Relaxed structures from a DFT study of an O vacancy near the interface of nitrided SiO2 on 4H-SiC(11-20)

They can include metastable forms and reference structures, such as a clean host or a free molecule. Learned potentials proposed many of the starting structures, and made any amorphous part.

A periodic cell (C68H4N12O59Si107, charge -2), relaxed in r2SCAN:
250
Lattice="10.6618 0 0 0 10.0772 0 0.2082 1.0451 27.3764" pbc="T T T"
Si 2.618 0.151 0.612
C 2.705 2.112 0.577
Si 7.999 0.39 0.737
Si 0.929 2.864 0.668
Si 9.923 5.369 0.689
Si 6.179 7.803 0.717
C 6.287 9.678 0.699
Si 6.248 2.838 0.813
N 0.849 4.63 0.848
Si 4.569 5.271 0.795
Si 0.922 7.814 0.778
N 0.985 9.579 0.843
N 7.836 2.138 0.925
N 6.192 4.59 0.904
N 4.603 7.024 0.893
N 9.99 7.119 0.883
C 8.911 4.655 2.125
C 7.19 7.155 2.142
C 3.601 9.644 2.123
C 8.946 9.683 2.147
Si 0.06 0.223 2.183
Si 5.357 0.246 2.21
C 0.021 2.111 2.152
Si 3.559 2.732 2.229
Si 8.896 2.765 2.204
C 3.561 4.626 2.226
Si 1.798 5.254 2.215
Si 7.145 5.272 2.211
C 1.859 7.133 2.214
Si 3.63 7.742 2.216
Si 8.964 7.784 2.178
C 5.326 2.131 2.266
Si 2.701 0.198 3.718
Si 8.056 0.236 3.744
Si 0.896 2.742 3.746
Si 9.805 5.268 3.736
C 9.819 7.169 3.737
Si 6.285 7.787 3.731
C 0.921 9.675 3.741
C 6.27 9.678 3.731
C 2.673 2.104 3.75
C 8.044 2.138 3.767
Si 6.255 2.756 3.789
C 0.916 4.631 3.754
C 6.268 4.648 3.765
Si 4.476 5.265 3.771
C 4.508 7.159 3.757
Si 0.95 7.785 3.759
Si 0.043 0.228 5.288
Si 5.38 0.232 5.283
C 5.363 2.124 5.308
C 10.692 2.122 5.299
Si 3.585 2.742 5.3
Si 8.921 2.754 5.308
C 3.592 4.63 5.296
C 8.923 4.64 5.279
Si 1.816 5.267 5.286
Si 7.153 5.273 5.296
C 1.834 7.159 5.28
C 7.167 7.166 5.263
Si 3.608 7.79 5.28
Si 8.941 7.794 5.281
C 3.602 9.676 5.262
C 8.933 9.679 5.273
C 2.698 2.126 6.84
C 8.031 2.128 6.85
Si 0.927 2.751 6.837
Si 6.254 2.756 6.841
C 0.935 4.637 6.827
C 6.265 4.642 6.832
Si 4.49 5.269 6.828
Si 9.824 5.276 6.816
C 4.5 7.165 6.813
C 9.835 7.164 6.807
Si 0.945 7.792 6.814
Si 6.277 7.797 6.809
C 0.939 9.679 6.831
C 6.269 9.68 6.813
Si 2.714 10.312 6.822
Si 8.043 10.307 6.819
C 1.841 7.167 8.342
C 7.173 7.168 8.334
Si 8.947 7.796 8.337
Si 5.379 10.31 8.346
C 5.366 2.13 8.376
C 10.7 2.128 8.38
Si 3.592 2.757 8.376
Si 8.928 2.755 8.383
C 3.601 4.642 8.368
C 8.938 4.642 8.36
Si 1.829 5.274 8.357
Si 7.165 5.28 8.353
Si 3.616 7.798 8.353
C 3.605 9.683 8.355
C 8.941 9.681 8.355
Si 10.716 10.313 8.377
C 2.701 2.131 9.931
C 8.032 2.132 9.926
Si 0.923 2.753 9.913
Si 6.261 2.76 9.9
C 0.94 4.64 9.901
C 6.277 4.648 9.898
Si 4.502 5.281 9.889
Si 9.828 5.271 9.892
C 4.516 7.173 9.891
C 9.845 7.166 9.872
Si 0.961 7.797 9.881
Si 6.289 7.801 9.866
C 0.948 9.682 9.929
C 6.279 9.686 9.88
Si 2.718 10.309 9.902
Si 8.056 10.317 9.896
C 5.375 2.146 11.437
C 8.929 4.638 11.448
C 3.627 4.656 11.436
Si 1.84 5.27 11.417
Si 7.158 5.285 11.424
C 1.857 7.174 11.408
C 7.188 7.181 11.399
Si 3.635 7.802 11.425
Si 8.978 7.801 11.405
C 8.946 9.69 11.435
Si 5.402 10.322 11.404
C 10.698 2.124 11.461
Si 8.916 2.747 11.464
Si 3.591 2.764 11.458
C 3.614 9.695 11.452
Si 10.719 10.301 11.474
Si 9.852 5.283 12.946
C 9.9 7.168 12.948
C 6.299 9.693 12.947
C 2.663 2.143 13.047
Si 0.889 2.719 13.015
Si 6.25 2.772 12.977
C 0.939 4.625 12.979
C 6.274 4.661 13.016
Si 4.491 5.289 12.983
C 4.566 7.173 13.004
Si 1.004 7.792 12.96
Si 6.33 7.802 12.951
Si 2.708 10.338 12.996
Si 8.071 10.295 12.991
C 8.017 2.123 13.053
C 0.957 9.678 13.104
N 2.03 7.108 14.239
N 10.575 2.005 14.348
N 5.231 2.145 14.273
N 3.505 4.629 14.317
N 7.332 7.142 14.264
N 9.005 9.577 14.344
Si 1.894 5.373 14.396
Si 7.248 5.388 14.446
Si 8.944 7.818 14.41
Si 5.351 10.455 14.353
Si 8.989 2.762 14.536
Si 3.646 2.874 14.453
Si 3.607 7.826 14.46
C 3.659 9.689 14.475
C 9.003 4.668 14.55
Si 10.584 10.328 14.582
H 3.145 10.042 15.379
O 6.341 10.108 15.581
O 0.934 5.162 15.73
O 9.647 7.117 15.742
H 8.412 2.276 15.813
O 6.453 4.975 15.805
Si 9.993 5.506 15.896
O 4.215 7.365 15.912
O 3.139 2.523 15.991
O 0.334 9.911 16.157
O 4.14 4.692 17.14
Si 6.463 10.022 17.149
Si 5.723 5.072 17.214
Si 3.337 3.315 17.396
O 9.582 5.082 17.417
Si 4.654 7.638 17.434
O 7.884 9.383 17.523
O 5.231 9.126 17.689
O 6.472 1.419 17.769
O 5.812 6.569 17.81
Si 0.257 9.952 17.801
O 1.909 3.559 18.093
O 0.37 1.437 18.212
O 6.41 4.016 18.223
O 3.401 7.421 18.434
O 4.243 2.489 18.475
O 1.574 9.252 18.465
Si 5.85 2.575 18.676
Si 8.765 9.418 18.882
Si 0.955 2.669 19.047
Si 9.91 5.046 18.988
O 0.482 6.053 19.348
Si 2.657 8.484 19.387
O 10.344 3.567 19.475
O 8.206 8.109 19.693
O 8.662 5.535 19.91
O 8.351 10.662 19.886
O 3.806 9.425 20.029
O 6.333 2.361 20.189
O 1.839 2.191 20.31
O 1.918 7.766 20.64
Si 8.536 6.934 20.741
Si 0.733 6.701 20.819
Si 7.236 1.215 20.89
O 10 7.37 21.312
O 6.155 10.13 21.297
Si 4.556 9.826 21.406
O 3.811 1.108 21.847
Si 2.382 1.853 21.778
O 1.064 5.588 21.943
O 7.487 6.73 21.953
O 8.022 1.954 22.107
O 1.226 0.948 22.477
O 4.324 8.629 22.467
O 2.642 3.178 22.67
O 9.689 4.064 22.662
O 7.023 4.284 22.826
Si 8.291 3.28 23.014
Si 10.837 5.095 23.212
Si 6.859 5.861 23.2
O 5.312 6.349 23.448
Si 4.932 7.916 23.785
O 10.179 6.338 23.977
O 6.383 8.553 24.035
Si 1.006 10.831 24.074
Si 2.316 3.37 24.247
O 1.173 4.495 24.318
O 10.098 10.795 24.383
O 1.833 9.544 24.541
O 8.482 2.805 24.556
O 7.683 6.011 24.594
O 1.666 2.018 24.837
O 8.876 8.264 25.02
O 7.541 10.523 24.994
O 3.608 3.73 25.113
Si 9.085 6.662 25.11
O 3.973 8.229 25.061
Si 8.853 1.36 25.186
Si 7.417 8.937 25.196
Si 2.821 9.151 25.771
O 9.497 6.118 26.57
O 6.886 8.394 26.608
O 3.366 10.47 26.598
Si 4.033 3.977 26.66
O 9.142 1.332 26.762
O 5.586 3.456 26.848
H 0.398 3.586 26.807
O 4.1 5.61 26.847
O 1.882 8.328 26.794
H 5.95 11.075 27.191

A periodic cell (C68H4N12O59Si107, charge -1, net moment 1 μB), relaxed in r2SCAN:
250
Lattice="10.6618 0 0 0 10.0772 0 0.2082 1.0451 27.3764" pbc="T T T"
Si 2.626 0.154 0.6
C 2.714 2.117 0.567
Si 0.937 2.868 0.649
Si 8.009 0.393 0.727
Si 9.934 5.374 0.681
Si 6.189 7.805 0.711
C 6.295 9.68 0.697
Si 6.258 2.843 0.797
N 0.86 4.632 0.847
Si 4.578 5.276 0.786
Si 0.931 7.822 0.776
N 0.995 9.587 0.846
N 7.845 2.142 0.916
N 6.202 4.595 0.9
N 4.614 7.028 0.9
N 10 7.124 0.89
C 0.031 2.116 2.14
C 8.922 4.658 2.123
C 7.196 7.161 2.146
C 3.61 9.648 2.122
C 8.954 9.689 2.148
Si 0.067 0.227 2.176
Si 5.366 0.252 2.203
Si 3.571 2.734 2.214
Si 8.904 2.768 2.189
C 3.57 4.63 2.221
Si 1.806 5.261 2.207
Si 7.154 5.276 2.204
C 1.865 7.14 2.22
Si 3.636 7.744 2.213
Si 8.97 7.789 2.178
C 5.337 2.136 2.253
Si 2.71 0.203 3.713
Si 8.063 0.239 3.737
C 2.683 2.107 3.736
Si 0.906 2.743 3.733
C 0.924 4.635 3.75
Si 9.812 5.273 3.73
C 9.822 7.174 3.745
Si 6.29 7.79 3.732
C 0.928 9.678 3.741
C 6.277 9.682 3.729
C 8.053 2.142 3.757
Si 6.262 2.758 3.774
C 6.275 4.652 3.761
Si 4.483 5.267 3.766
C 4.51 7.165 3.762
Si 0.953 7.787 3.759
Si 0.049 0.232 5.285
Si 5.384 0.234 5.278
C 5.371 2.127 5.296
C 10.701 2.126 5.286
Si 3.591 2.744 5.286
Si 8.928 2.755 5.297
C 3.596 4.633 5.293
C 8.929 4.643 5.276
Si 1.819 5.268 5.286
Si 7.156 5.277 5.293
C 1.834 7.162 5.287
C 7.167 7.17 5.271
Si 3.61 7.792 5.286
Si 8.941 7.796 5.285
C 3.606 9.679 5.263
C 8.937 9.682 5.274
C 2.705 2.127 6.829
C 8.038 2.131 6.838
Si 0.931 2.751 6.826
Si 6.259 2.756 6.831
C 0.935 4.639 6.826
C 6.267 4.644 6.83
Si 4.49 5.271 6.828
Si 9.823 5.277 6.818
C 4.498 7.168 6.824
C 9.832 7.168 6.817
Si 0.945 7.792 6.821
Si 6.276 7.797 6.813
C 0.94 9.681 6.831
C 6.27 9.682 6.814
Si 2.717 10.311 6.819
Si 8.047 10.309 6.819
C 7.167 7.17 8.344
Si 8.941 7.796 8.347
Si 5.379 10.314 8.347
C 5.371 2.132 8.365
C 10.704 2.129 8.369
Si 3.596 2.756 8.369
Si 8.93 2.755 8.375
C 3.6 4.644 8.366
C 8.935 4.643 8.36
Si 1.825 5.275 8.36
Si 7.161 5.28 8.357
C 1.835 7.169 8.352
Si 3.61 7.798 8.362
C 3.604 9.685 8.358
C 8.939 9.683 8.357
Si 10.714 10.314 8.376
C 2.703 2.131 9.921
C 8.035 2.133 9.918
Si 0.924 2.751 9.909
Si 6.26 2.76 9.894
C 0.935 4.64 9.901
C 6.271 4.649 9.899
Si 4.495 5.281 9.895
Si 9.822 5.272 9.898
C 4.508 7.175 9.901
C 9.837 7.167 9.884
Si 0.954 7.795 9.891
Si 6.283 7.8 9.878
C 0.943 9.682 9.931
C 6.275 9.687 9.882
Si 2.716 10.31 9.906
Si 8.053 10.316 9.898
C 5.375 2.147 11.429
C 8.922 4.639 11.449
C 3.618 4.656 11.437
Si 1.831 5.268 11.426
Si 7.15 5.285 11.432
C 1.847 7.174 11.418
C 7.178 7.181 11.41
Si 3.627 7.8 11.439
Si 8.966 7.799 11.418
C 8.938 9.689 11.44
Si 5.394 10.322 11.409
C 10.697 2.125 11.453
Si 8.915 2.745 11.463
Si 3.587 2.764 11.457
C 3.606 9.695 11.456
Si 10.713 10.303 11.481
C 2.66 2.144 13.043
C 8.014 2.124 13.046
Si 0.884 2.718 13.016
Si 6.246 2.771 12.978
C 0.929 4.624 12.981
C 6.265 4.661 13.017
Si 4.481 5.29 12.992
Si 9.842 5.283 12.956
C 4.555 7.173 13.013
C 9.89 7.168 12.958
Si 0.996 7.79 12.974
Si 6.32 7.8 12.964
C 6.289 9.693 12.95
Si 2.7 10.337 13.004
Si 8.064 10.296 13
C 0.947 9.677 13.105
N 2.021 7.106 14.246
N 10.569 2.004 14.342
N 5.224 2.143 14.266
N 3.494 4.627 14.316
N 7.322 7.141 14.27
N 8.995 9.577 14.345
Si 1.884 5.371 14.406
Si 8.933 7.817 14.426
Si 5.344 10.455 14.364
Si 8.983 2.764 14.539
Si 3.64 2.873 14.459
Si 7.236 5.386 14.457
Si 3.597 7.826 14.475
C 3.649 9.69 14.481
C 8.992 4.668 14.554
Si 10.576 10.328 14.591
H 3.136 10.045 15.385
O 6.338 10.104 15.581
O 0.922 5.157 15.731
H 8.402 2.272 15.809
O 6.438 4.969 15.805
O 9.638 7.114 15.75
Si 9.982 5.503 15.91
O 4.212 7.362 15.915
O 3.135 2.52 15.99
O 0.326 9.908 16.155
O 4.133 4.687 17.138
Si 5.714 5.067 17.223
Si 6.461 10.019 17.155
Si 3.332 3.309 17.403
O 9.569 5.072 17.422
Si 4.648 7.635 17.442
O 7.883 9.379 17.522
O 5.227 9.124 17.686
O 6.467 1.42 17.762
O 5.807 6.565 17.811
Si 0.253 9.95 17.807
O 1.901 3.552 18.089
O 0.354 1.438 18.202
O 6.406 4.011 18.225
O 3.392 7.418 18.432
O 4.24 2.482 18.476
O 1.581 9.261 18.458
Si 5.848 2.569 18.681
Si 8.761 9.411 18.886
Si 0.947 2.662 19.046
Si 9.902 5.04 18.997
O 0.472 6.053 19.345
Si 2.654 8.485 19.388
O 10.34 3.562 19.48
O 8.199 8.101 19.692
O 8.653 5.529 19.914
O 8.348 10.657 19.885
O 3.812 9.415 20.029
O 6.331 2.352 20.192
O 1.836 2.174 20.301
O 1.906 7.772 20.636
Si 8.528 6.929 20.744
Si 0.726 6.701 20.817
Si 7.236 1.208 20.895
O 9.993 7.364 21.315
O 6.157 10.122 21.302
Si 4.558 9.819 21.408
O 3.812 1.102 21.845
Si 2.384 1.845 21.769
O 1.065 5.587 21.937
O 7.482 6.726 21.959
O 8.022 1.948 22.11
O 1.229 0.942 22.474
O 4.324 8.625 22.473
O 2.641 3.174 22.657
O 9.688 4.064 22.659
O 7.022 4.277 22.835
Si 8.293 3.276 23.014
Si 0.177 5.092 23.205
Si 6.859 5.854 23.205
O 5.314 6.345 23.461
Si 4.937 7.913 23.787
O 10.188 6.334 23.978
O 6.388 8.552 24.037
Si 1.014 10.828 24.069
Si 2.319 3.367 24.232
O 1.175 4.488 24.312
O 10.108 10.787 24.387
O 1.841 9.542 24.543
O 8.492 2.803 24.557
O 7.687 6.008 24.6
O 1.678 2.014 24.834
O 8.885 8.262 25.024
O 7.548 10.522 25.006
O 3.612 3.734 25.102
Si 9.091 6.659 25.103
O 3.985 8.229 25.071
Si 8.863 1.358 25.182
Si 7.425 8.934 25.192
Si 2.831 9.151 25.766
Si 4.041 3.983 26.64
O 9.506 6.121 26.571
O 6.898 8.391 26.611
O 3.377 10.472 26.6
O 9.156 1.332 26.762
O 5.593 3.462 26.839
H 0.403 3.593 26.792
O 4.107 5.613 26.845
O 1.896 8.335 26.802
H 5.961 11.074 27.187

A periodic cell (C68H4N12O59Si107, charge +2), relaxed in r2SCAN:
250
Lattice="10.6618 0 0 0 10.0772 0 0.2082 1.0451 27.3764" pbc="T T T"
Si 2.64 0.179 0.606
C 2.73 2.135 0.559
Si 0.956 2.88 0.64
Si 9.97 5.381 0.713
Si 6.196 7.811 0.705
C 6.314 9.681 0.695
Si 8.028 0.378 0.752
Si 6.278 2.846 0.766
Si 4.6 5.287 0.781
Si 0.947 7.838 0.779
N 1.014 9.602 0.847
N 7.869 2.133 0.885
N 0.892 4.641 0.855
N 6.225 4.601 0.887
N 4.624 7.039 0.899
N 10.021 7.133 0.896
C 0.049 2.123 2.127
C 8.943 4.66 2.13
C 7.212 7.167 2.138
C 3.627 9.659 2.121
Si 0.083 0.235 2.171
Si 5.385 0.26 2.196
C 5.36 2.143 2.231
Si 3.595 2.745 2.201
Si 8.92 2.769 2.168
C 3.596 4.64 2.218
Si 1.834 5.271 2.206
Si 7.174 5.279 2.193
C 1.884 7.151 2.221
Si 3.652 7.753 2.207
Si 8.987 7.794 2.182
C 8.971 9.693 2.174
Si 2.727 0.219 3.706
Si 8.075 0.246 3.739
C 2.703 2.117 3.721
C 8.07 2.148 3.742
Si 0.927 2.751 3.717
C 0.944 4.643 3.745
Si 9.83 5.279 3.729
C 9.838 7.18 3.747
Si 6.305 7.798 3.725
C 0.948 9.685 3.735
C 6.293 9.689 3.724
Si 6.28 2.766 3.754
C 6.293 4.659 3.753
Si 4.505 5.274 3.759
C 4.526 7.175 3.76
Si 0.964 7.792 3.751
Si 0.067 0.24 5.273
Si 5.4 0.24 5.266
C 0.057 2.133 5.268
C 5.389 2.135 5.282
Si 3.608 2.752 5.268
Si 8.946 2.762 5.279
C 3.612 4.641 5.286
C 8.945 4.65 5.271
Si 1.835 5.274 5.278
Si 7.172 5.284 5.283
C 1.849 7.17 5.282
C 7.182 7.178 5.269
Si 3.627 7.798 5.282
Si 8.955 7.801 5.279
C 3.622 9.686 5.258
C 8.952 9.689 5.277
C 2.723 2.135 6.815
C 8.054 2.139 6.821
Si 0.947 2.76 6.804
Si 6.277 2.764 6.815
C 0.948 4.647 6.817
C 6.28 4.652 6.822
Si 4.504 5.279 6.816
Si 9.837 5.283 6.807
C 4.511 7.175 6.821
C 9.843 7.176 6.815
Si 0.956 7.799 6.808
Si 6.286 7.802 6.802
C 0.955 9.687 6.815
C 6.284 9.69 6.81
Si 2.729 10.319 6.802
Si 8.06 10.323 6.809
C 10.72 2.137 8.347
Si 1.837 5.282 8.343
Si 7.17 5.286 8.349
C 1.847 7.176 8.341
C 7.177 7.179 8.341
Si 3.621 7.803 8.347
Si 8.951 7.802 8.34
Si 0.064 10.322 8.346
Si 5.394 10.325 8.34
C 5.387 2.141 8.354
Si 3.612 2.764 8.353
Si 8.943 2.763 8.352
C 3.612 4.651 8.357
C 8.943 4.651 8.35
C 3.618 9.692 8.35
C 8.951 9.691 8.351
C 2.719 2.141 9.909
C 8.048 2.141 9.902
Si 0.94 2.762 9.879
Si 6.272 2.769 9.883
C 0.943 4.649 9.885
C 6.276 4.656 9.894
Si 4.504 5.286 9.883
Si 9.828 5.281 9.88
C 4.517 7.182 9.891
C 9.845 7.176 9.878
Si 0.961 7.799 9.864
Si 6.291 7.806 9.869
C 0.958 9.688 9.896
C 6.285 9.695 9.883
Si 2.733 10.323 9.887
Si 8.06 10.326 9.88
C 10.712 2.139 11.423
C 5.388 2.155 11.431
Si 3.602 2.774 11.443
Si 8.925 2.757 11.439
C 8.925 4.648 11.433
C 3.622 4.663 11.431
Si 1.839 5.275 11.405
Si 7.151 5.292 11.423
C 1.858 7.18 11.392
C 7.18 7.19 11.408
Si 3.638 7.804 11.42
Si 8.966 7.806 11.4
C 3.625 9.701 11.443
C 8.948 9.7 11.429
Si 5.407 10.333 11.409
Si 10.726 10.321 11.418
Si 9.843 5.292 12.929
C 9.892 7.18 12.939
Si 0.995 7.788 12.927
C 8.022 2.135 13.032
C 2.677 2.152 13.045
Si 0.905 2.745 12.973
Si 6.252 2.776 12.982
C 0.931 4.638 12.962
C 6.263 4.667 13.021
Si 4.479 5.292 12.985
C 4.558 7.176 12.999
Si 6.325 7.806 12.958
C 0.971 9.683 13.014
C 6.306 9.702 12.975
Si 2.728 10.349 12.973
Si 8.073 10.312 12.981
N 1.995 7.117 14.216
N 10.581 2.026 14.296
N 5.242 2.138 14.298
N 3.489 4.629 14.321
N 7.333 7.163 14.265
N 9.027 9.597 14.341
Si 1.873 5.379 14.393
Si 7.237 5.408 14.446
Si 3.57 7.823 14.423
Si 8.948 7.824 14.405
Si 5.377 10.449 14.4
Si 10.595 10.364 14.39
Si 8.988 2.783 14.511
Si 3.649 2.878 14.474
C 8.988 4.684 14.525
C 3.665 9.688 14.468
H 3.144 10.047 15.364
O 0.906 5.169 15.726
O 9.643 7.135 15.746
O 6.334 10.071 15.694
H 8.435 2.288 15.797
O 6.452 5.045 15.824
Si 9.962 5.514 15.878
O 4.103 7.29 15.872
O 0.563 9.922 15.932
O 3.143 2.542 16.044
O 4.112 4.768 17.121
Si 5.691 5.168 17.209
Si 6.123 10.047 17.261
Si 3.296 3.417 17.417
O 9.459 5.045 17.36
Si 4.448 7.62 17.389
Si 0.84 10.231 17.422
O 4.76 9.214 17.57
O 6.237 1.459 17.845
O 5.709 6.683 17.799
O 0.414 1.492 18.091
O 1.842 3.651 18.081
O 6.363 4.106 18.234
O 7.236 9.264 18.165
O 3.213 7.279 18.396
O 1.521 9.215 18.383
O 4.148 2.66 18.601
Si 5.761 2.706 18.731
Si 9.736 5.016 18.935
Si 0.913 2.76 19.042
O 0.291 6.035 19.289
O 10.215 3.528 19.411
Si 2.509 8.328 19.372
Si 7.305 9.317 19.758
O 8.472 5.47 19.86
O 3.651 9.264 20.002
O 6.347 2.527 20.24
O 8.254 10.558 20.217
O 1.761 2.2 20.281
O 7.352 7.852 20.289
O 1.657 7.751 20.597
Si 0.467 6.678 20.768
O 6.044 10.079 20.815
Si 8.271 6.684 20.926
Si 7.166 1.406 21.015
O 9.72 7.382 21.17
Si 4.412 9.744 21.318
O 3.83 1.107 21.679
Si 2.378 1.866 21.739
O 0.773 5.542 21.863
O 7.506 6.284 22.248
O 7.77 1.909 22.378
O 4.398 8.629 22.448
O 1.277 0.92 22.45
O 2.691 3.17 22.627
O 9.46 4.004 22.697
Si 10.657 5.02 23.197
Si 8.146 3.233 23.293
O 6.773 4.089 23.29
Si 6.718 5.692 23.536
O 5.223 6.338 23.611
Si 4.962 7.938 23.832
O 10.017 6.25 23.975
O 6.442 8.55 23.974
Si 1.051 10.815 24.059
Si 2.307 3.385 24.202
O 1.088 4.43 24.203
O 10.146 10.758 24.378
O 1.891 9.54 24.52
O 1.709 2.013 24.797
O 8.576 2.77 24.765
O 7.572 5.967 24.877
O 8.882 8.221 25.049
O 7.595 10.503 25.01
O 3.565 3.812 25.085
O 4.038 8.319 25.087
Si 9.036 6.619 25.195
Si 7.436 8.919 25.192
Si 8.939 1.277 25.269
Si 2.851 9.195 25.786
Si 4.04 4.01 26.628
O 9.556 6.093 26.614
O 6.855 8.391 26.585
O 3.391 10.52 26.597
O 9.228 1.2 26.834
O 5.595 3.483 26.807
H 0.428 3.616 26.774
O 4.12 5.638 26.838
O 1.915 8.363 26.799
H 5.988 11.087 27.183

A periodic cell (C68H4N12O59Si107, charge +2), relaxed in r2SCAN:
250
Lattice="10.6618 0 0 0 10.0772 0 0.2082 1.0451 27.3764" pbc="T T T"
C 2.714 2.126 0.549
Si 2.627 0.161 0.562
Si 0.937 2.874 0.614
Si 9.93 5.386 0.649
Si 8.013 0.404 0.694
Si 6.192 7.814 0.681
C 6.296 9.69 0.684
Si 6.26 2.856 0.765
N 0.856 4.637 0.846
Si 4.577 5.288 0.757
Si 0.931 7.831 0.751
N 1 9.596 0.846
N 7.841 2.152 0.908
N 6.198 4.606 0.894
N 4.618 7.037 0.901
N 10.004 7.133 0.89
C 0.032 2.125 2.127
C 8.925 4.668 2.116
C 7.195 7.173 2.142
C 3.608 9.658 2.117
C 8.953 9.701 2.143
Si 0.067 0.236 2.151
Si 5.368 0.263 2.176
C 5.337 2.146 2.238
Si 3.567 2.741 2.18
Si 8.9 2.779 2.16
C 3.57 4.64 2.211
Si 1.803 5.272 2.184
Si 7.153 5.288 2.18
C 1.864 7.151 2.219
Si 3.636 7.753 2.188
Si 8.971 7.801 2.159
Si 2.713 0.217 3.693
Si 8.063 0.25 3.714
C 2.685 2.117 3.721
C 8.054 2.152 3.746
Si 0.902 2.751 3.707
Si 6.254 2.768 3.749
C 0.923 4.642 3.744
Si 4.476 5.275 3.746
Si 9.805 5.285 3.707
C 9.819 7.183 3.742
Si 0.95 7.793 3.744
Si 6.291 7.8 3.714
C 0.929 9.684 3.737
C 6.275 9.691 3.719
C 6.275 4.662 3.753
C 4.507 7.174 3.761
Si 0.055 0.24 5.275
Si 5.388 0.241 5.261
C 0.041 2.133 5.275
C 5.372 2.135 5.286
Si 3.582 2.751 5.266
Si 8.921 2.764 5.28
C 3.596 4.641 5.287
C 8.932 4.652 5.271
Si 1.809 5.274 5.277
Si 7.146 5.287 5.279
C 1.831 7.168 5.288
C 7.164 7.178 5.27
Si 3.614 7.798 5.282
Si 8.943 7.804 5.276
C 3.603 9.686 5.261
C 8.934 9.69 5.272
C 2.708 2.133 6.821
C 8.041 2.138 6.83
Si 0.921 2.758 6.818
Si 6.253 2.764 6.82
C 0.934 4.645 6.827
C 6.268 4.651 6.826
Si 4.478 5.279 6.823
Si 9.812 5.283 6.814
C 4.494 7.173 6.83
C 9.825 7.174 6.821
Si 0.946 7.799 6.825
Si 6.276 7.804 6.811
C 0.936 9.685 6.831
C 6.266 9.689 6.81
Si 2.717 10.318 6.813
Si 8.05 10.323 6.816
C 7.162 7.175 8.349
C 5.374 2.138 8.357
C 10.707 2.133 8.367
Si 3.587 2.761 8.37
Si 8.921 2.761 8.373
C 3.601 4.649 8.365
C 8.934 4.648 8.363
Si 1.814 5.279 8.367
Si 7.148 5.285 8.363
C 1.831 7.172 8.362
Si 3.611 7.802 8.374
Si 8.944 7.801 8.364
C 3.6 9.689 8.364
C 8.935 9.687 8.36
Si 5.383 10.323 8.354
Si 10.717 10.318 8.382
C 2.707 2.136 9.919
C 8.038 2.137 9.917
Si 0.919 2.755 9.918
Si 6.253 2.766 9.899
C 0.935 4.643 9.906
C 6.269 4.653 9.902
Si 4.485 5.283 9.908
Si 9.811 5.275 9.911
C 4.502 7.178 9.913
C 9.834 7.169 9.895
Si 0.953 7.797 9.912
Si 6.284 7.805 9.897
C 0.939 9.685 9.937
C 6.27 9.69 9.884
Si 2.719 10.319 9.924
Si 8.053 10.322 9.912
C 5.376 2.15 11.428
C 3.615 4.659 11.444
Si 1.822 5.268 11.449
C 1.845 7.174 11.431
C 7.175 7.181 11.422
Si 8.965 7.801 11.446
C 8.938 9.69 11.446
Si 5.392 10.327 11.429
C 10.701 2.13 11.457
Si 8.912 2.747 11.479
Si 3.581 2.767 11.473
C 8.923 4.642 11.457
Si 7.142 5.286 11.451
Si 3.629 7.802 11.472
C 3.601 9.697 11.468
Si 10.716 10.31 11.508
C 2.664 2.149 13.048
C 8.017 2.128 13.048
Si 0.885 2.72 13.038
Si 6.247 2.773 12.994
C 0.929 4.627 12.992
C 6.265 4.663 13.022
Si 4.478 5.292 13.015
Si 9.836 5.281 12.983
C 4.551 7.174 13.027
C 9.889 7.17 12.97
Si 0.997 7.793 13.009
Si 6.317 7.802 12.993
C 6.287 9.694 12.955
Si 2.7 10.343 13.034
Si 8.06 10.302 13.027
C 0.942 9.679 13.111
N 10.567 2.003 14.344
N 5.224 2.142 14.262
N 3.491 4.627 14.318
N 2.025 7.107 14.256
N 7.324 7.139 14.277
N 9 9.574 14.344
Si 1.886 5.371 14.435
Si 5.35 10.458 14.396
Si 3.644 2.875 14.491
Si 7.231 5.381 14.487
Si 3.6 7.829 14.512
Si 8.929 7.815 14.464
C 3.649 9.694 14.498
Si 8.984 2.768 14.561
C 8.991 4.669 14.566
Si 10.58 10.33 14.63
H 3.145 10.047 15.41
O 6.365 10.095 15.579
O 0.917 5.153 15.739
H 8.392 2.254 15.813
O 6.421 4.958 15.808
O 9.645 7.109 15.762
Si 9.981 5.496 15.949
O 4.23 7.351 15.92
O 3.135 2.513 15.998
O 0.328 9.888 16.158
O 4.132 4.673 17.133
Si 5.711 5.053 17.249
Si 6.479 10.012 17.169
Si 3.331 3.3 17.431
O 9.554 5.053 17.435
Si 4.657 7.626 17.465
O 7.903 9.371 17.515
O 6.471 1.42 17.746
O 5.234 9.119 17.669
O 5.818 6.556 17.812
Si 0.257 9.937 17.835
O 1.891 3.543 18.084
O 0.345 1.437 18.173
O 6.412 3.995 18.23
O 3.389 7.407 18.425
O 1.601 9.263 18.449
O 4.246 2.469 18.483
Si 5.855 2.553 18.695
Si 8.764 9.394 18.9
Si 0.937 2.647 19.044
Si 9.891 5.023 19.023
O 0.46 6.041 19.344
Si 2.66 8.476 19.394
O 10.331 3.542 19.483
O 8.196 8.08 19.683
O 8.637 5.511 19.925
O 8.351 10.642 19.885
O 3.833 9.39 20.024
O 6.338 2.328 20.198
O 1.834 2.14 20.28
O 1.898 7.768 20.63
Si 0.722 6.694 20.816
Si 8.522 6.917 20.75
Si 7.243 1.187 20.907
O 9.987 7.351 21.317
O 6.168 10.099 21.312
Si 4.567 9.805 21.407
Si 2.389 1.825 21.749
O 3.818 1.09 21.831
O 1.069 5.577 21.932
O 7.476 6.721 21.966
O 8.029 1.928 22.121
O 1.234 0.925 22.463
O 4.315 8.619 22.48
O 2.635 3.163 22.631
O 9.686 4.056 22.653
O 7.019 4.263 22.839
Si 8.294 3.267 23.007
Si 0.18 5.079 23.192
Si 6.853 5.839 23.2
O 5.312 6.332 23.474
Si 4.941 7.901 23.778
O 10.2 6.321 23.979
O 6.39 8.551 24.036
Si 1.021 10.817 24.052
Si 2.315 3.353 24.199
O 1.17 4.468 24.309
O 10.118 10.772 24.392
O 1.837 9.527 24.546
O 8.499 2.8 24.56
O 7.682 6.001 24.602
O 1.697 1.996 24.827
O 8.895 8.254 25.029
O 7.555 10.517 25.039
O 3.609 3.731 25.078
Si 9.089 6.649 25.077
O 4.003 8.218 25.084
Si 8.874 1.355 25.165
Si 7.436 8.925 25.174
Si 2.842 9.141 25.741
Si 4.041 3.991 26.596
O 9.497 6.119 26.567
O 6.912 8.381 26.609
O 3.386 10.464 26.601
O 9.177 1.343 26.76
O 5.59 3.47 26.827
H 0.387 3.599 26.77
O 4.099 5.618 26.838
O 1.917 8.334 26.811
H 5.97 11.077 27.164
